{"compound": "NiGaSb", "space_group": "F-43m, no. 216", "method": "r2SCAN", "shear modulus μ [GPa]": 35, "Young modulus [GPa]": 94}
{"compound": "BaSr3HfSnO7S", "space_group": "C2/m, no. 12", "method": "r2SCAN", "shear modulus μ [GPa]": 63, "Young modulus [GPa]": 158}
{"compound": "SrMgCdP2", "space_group": "P21/m", "method": "PBEsol", "shear modulus μ [GPa]": 40, "Young modulus [GPa]": 99}
{"compound": "LiAlTiO4", "space_group": "P4122, no. 91", "method": "r2SCAN", "shear modulus μ [GPa]": 85, "Young modulus [GPa]": 218}
{"compound": "Si4B2O11", "space_group": "P-1, no. 2", "method": "r2SCAN+rVV10", "shear modulus μ [GPa]": 17, "Young modulus [GPa]": 44}
{"compound": "ScPtP", "space_group": "F-43m", "method": "r2SCAN", "shear modulus μ [GPa]": 50, "Young modulus [GPa]": 133}
{"compound": "Mn2Fe3NiSi2", "space_group": "P42/nnm, no. 134", "method": "r2SCAN", "shear modulus μ [GPa]": 111, "Young modulus [GPa]": 281}
{"compound": "Zr2Al3C4", "space_group": "P63/mmc, no. 194", "method": "r2SCAN", "shear modulus μ [GPa]": 163, "Young modulus [GPa]": 384, "measured": "Zr2Al3C4 (P63mc): shear modulus 152 GPa (ceramic), Young's modulus 362 GPa (ceramic)"}
{"compound": "Sc5AsSe4", "space_group": "Immm", "method": "r2SCAN", "shear modulus μ [GPa]": 49, "Young modulus [GPa]": 125}
{"compound": "Ir3O6(O2)", "space_group": "P21/c", "method": "r2SCAN", "shear modulus μ [GPa]": 84, "Young modulus [GPa]": 214}
{"compound": "Li2Ag8Pb5Mg5S20", "space_group": "I-4, no. 82", "method": "r2SCAN", "shear modulus μ [GPa]": 31, "Young modulus [GPa]": 80}
{"compound": "RaNiO3", "space_group": "P63/mmc, no. 194", "method": "r2SCAN+U", "shear modulus μ [GPa]": 34, "Young modulus [GPa]": 90}